Crystal, Symmetry, Case, Functional, Remark, Surface energy per unit area [J/m2]
Ti2VMo2, R-3m, (0001) surface, DFT-PBEsol, -, 2.53
NbNi, R-3m, (10-11) surface, DFT-r2SCAN, -, 2.61
(310)-oriented CdSc2Se4 surface, "Fd-3m, cubic", -, DFT-r2SCAN, -, 0.61
(11-20)-oriented FeCo4Ga surface, "P3m1, trigonal", -, DFT-r2SCAN, -, 2.17
(210)-oriented La2Pd3Cd surface, "Pnma, orthorhombic", -, DFT-r2SCAN, -, 0.97
(110)-oriented Cu3Au-type Pd3Sn surface, -, -, DFT-PBEsol, -, 1.69
(010)-oriented Zr2TiN3 surface, "Immm, orthorhombic", -, DFT-PBEsol, -, 1.52
TiVO4, C2221, (011) surface, DFT-r2SCAN, -, 0.87
Nb2OF5, I4/mmm, (310) surface, DFT-r2SCAN, -, 0.59
β-InSe, P63/mmc, (0001) surface, DFT-r2SCAN, -, 0.03
(100)-oriented La3Pt8Ga3 surface, "C2/m, monoclinic", -, r²SCAN+rVV10, -, 1.38
La7GaTi8Sb8O48, P312, (10-11) surface, DFT-PBEsol, -, 0.82
(010)-oriented CdZn2O3 surface, "Cmc2_1, orthorhombic", -, DFT-r2SCAN, -, 1.02
(100)-oriented Ag24Sb7NS32 surface, "Cm, monoclinic", -, DFT-r2SCAN, -, 0.18
(110)-oriented HfGe2O6 surface, "C2/c, monoclinic", -, DFT-r2SCAN, -, 0.90
(010)-oriented Pd8Au3 surface, "C2/m, monoclinic", -, DFT-r2SCAN, -, 1.59
Zr6RuO, P-1, (102) surface, DFT-r2SCAN, -, 1.80
(110)-oriented Tl2CdSiTe4 surface, "I-42m, tetragonal", -, r²SCAN+rVV10, may be polar, 0.58
(0001)-oriented Nb5CuSn3 surface, "P6_3/mcm, hexagonal", -, r²SCAN+rVV10, perhaps lowered by a distortion, 2.00
Y3CrC3, Cmcm, (001) surface, r²SCAN+rVV10, -, 1.47
(11-20)-oriented Pr3BiO6 surface, "R-3, rhombohedral", -, DFT-r2SCAN, -, 0.87
(100)-oriented TiCu2 surface, "Cmcm, orthorhombic", -, DFT-r2SCAN, -, 2.31
Zr3AlN, Cmcm, (130) surface, r²SCAN+rVV10, -, 2.03
(11-20)-oriented ScWSi surface, "P-62m, hexagonal", -, DFT (LDA), -, 2.37